crystal  case  method  remark  ΔE<sub>B</sub>(Si 2p) referenced to the mean E<sub>B</sub> inside the Si without the defect [eV]
SiO2 on Si(001) under 1.5% biaxial compression  Si atom (bonded to 3 Si at 2.36 to 2.38 Å; 0.0 Å from the defect's centre; 0.5 Å into the Si from the interface) at a Si dangling bond (backed by three Si) (charge -1; 0.5 Å into the Si from the interface) in a stack  r2SCAN ΔSCF on HSE06 geometries  atoms' shifts narrowly missed their lab check; one small model of the interface; the frozen core made Si's shifts 12% too large in test molecules  -1.38